DFT results

Measurements on MnCr2O4 (Fd-3m) find a density of 4.97 g/cm³ (spinel). r2SCAN+U predicts that cubic MnCr2O4 (Fd-3m) has a ρ of 4.91 g/cm^3 and an energy relative to competing phases of -46 meV atom⁻¹.